{"formula": "Y5AgS8", "sg": "I-4", "xc": "DFT-r2SCAN", "11 component of the elastic stiffness tensor in Voigt notation [GPa]": 118, "12 component of the elastic stiffness tensor in Voigt notation [GPa]": 22.5, "13 component of the elastic stiffness tensor in Voigt notation [GPa]": 45.5, "33 component of the elastic stiffness tensor in Voigt notation [GPa]": 152, "44 component of the elastic stiffness tensor in Voigt notation [GPa]": 33.0, "66 component of the elastic stiffness tensor in Voigt notation [GPa]": 10.8}